phonons alone in PBEsol, with the spins held in order, at 300 K gives τ-manganese aluminum (remark: relaxed again to a c axis 9% shorter than its try's) an electron mean free path due to electron-phonon scattering at 300 K of 10.9 nm and a phonon-limited electrical resistivity at 300 K of 14.18 uOhm cm.

phonons alone in PBEsol, with the spins held in order, at 300 K predicts that Co4 Fe2 Ga1 Si1 (R3̄m) has an electron mean free path due to electron-phonon scattering at 300 K of 19.2 nm and a phonon-limited electrical resistivity at 300 K of 6.47 uOhm cm.

phonons alone in PBEsol, with the spins held in order, at 300 K gives Co8 Fe1 Zr3 (R3m) an electron mean free path due to electron-phonon scattering at 300 K of 3.4 nm and a phonon-limited electrical resistivity at 300 K of 69.25 uOhm cm.

phonons alone in PBEsol, with the spins held in order, at 300 K gives Co1 Mn2 Sn3 (Cmmm) (remark: relaxed again to a volume 10% smaller than its try's) an electron mean free path due to electron-phonon scattering at 300 K of 14.4 nm and a phonon-limited electrical resistivity at 300 K of 15.50 uOhm cm.

phonons alone in PBEsol, with the spins held in order, at 300 K predicts that Fe5 Ir7 (Cmmm) has an electron mean free path due to electron-phonon scattering at 300 K of 3.8 nm and a phonon-limited electrical resistivity at 300 K of 30.12 uOhm cm.

phonons alone in PBEsol, with the spins held in order, at 300 K predicts that Cr1 Te4 Zr1 (P2/m) has an electron mean free path due to electron-phonon scattering at 300 K of 10.7 nm and a phonon-limited electrical resistivity at 300 K of 45.22 uOhm cm.

phonons alone in PBEsol, with the spins held in order, at 300 K gives Ni5Ir (C2/m) an electron mean free path due to electron-phonon scattering at 300 K of 8.7 nm and a phonon-limited electrical resistivity at 300 K of 14.24 uOhm cm.

phonons alone in PBEsol, with the spins held in order, at 300 K gives hcp Co (P63/mmc) an electron mean free path due to electron-phonon scattering at 300 K of 56.9 nm and a phonon-limited electrical resistivity at 300 K of 2.56 uOhm cm. In experiments on Co (P63/mmc), the resistivity is 6.3 μΩ cm (298 K, 99.95% Co).

phonons alone in PBEsol, with the spins held in order, at 300 K predicts that tetragonal Fe2B (I4/mcm) has an electron mean free path due to electron-phonon scattering at 300 K of 6.5 nm and a phonon-limited electrical resistivity at 300 K of 16.54 uOhm cm. In the lab, it shows a resistivity of 38 μΩ cm (293 K).

phonons alone in PBEsol, with the spins held in order, at 300 K predicts that inverse Heusler Fe₂CoSi (F4̄3m) has an electron mean free path due to electron-phonon scattering at 300 K of 15.5 nm and a phonon-limited electrical resistivity at 300 K of 10.27 uOhm cm.

phonons alone in PBEsol, with the spins held in order, at 300 K gives Co7 Ge1 (Pmm2) an electron mean free path due to electron-phonon scattering at 300 K of 16.1 nm and a phonon-limited electrical resistivity at 300 K of 12.19 uOhm cm.

phonons alone in PBEsol, with the spins held in order, at 300 K gives Fe1 Ni7 (Fm3̄m) an electron mean free path due to electron-phonon scattering at 300 K of 66.4 nm and a phonon-limited electrical resistivity at 300 K of 2.03 uOhm cm.

phonons alone in PBEsol, with the spins held in order, at 300 K gives Ge1 Ni7 (Fm3̄m) an electron mean free path due to electron-phonon scattering at 300 K of 22.9 nm and a phonon-limited electrical resistivity at 300 K of 9.25 uOhm cm.

phonons alone in PBEsol, with the spins held in order, at 300 K predicts that H1 Ni10 Sr2 (Cmmm) has an electron mean free path due to electron-phonon scattering at 300 K of 5.51 nm and a phonon-limited electrical resistivity at 300 K of 38.07 uOhm cm.

phonons alone in PBEsol, with the spins held in order, at 300 K gives B2 Fe5 (Cmmm) an electron mean free path due to electron-phonon scattering at 300 K of 8.3 nm and a phonon-limited electrical resistivity at 300 K of 16.92 uOhm cm.

phonons alone in PBEsol, with the spins held in order, at 300 K predicts that Fe2 Pd5 (C2/c) has an electron mean free path due to electron-phonon scattering at 300 K of 50.7 nm and a phonon-limited electrical resistivity at 300 K of 4.82 uOhm cm.

phonons alone in PBEsol, with the spins held in order, at 300 K gives Mn7 Pt9 (I4/mmm) an electron mean free path due to electron-phonon scattering at 300 K of 13.3 nm and a phonon-limited electrical resistivity at 300 K of 20.04 uOhm cm.

phonons alone in PBEsol, with the spins held in order, at 300 K gives Co1 Fe1 Y1 (Imma) an electron mean free path due to electron-phonon scattering at 300 K of 8.3 nm and a phonon-limited electrical resistivity at 300 K of 26.88 uOhm cm.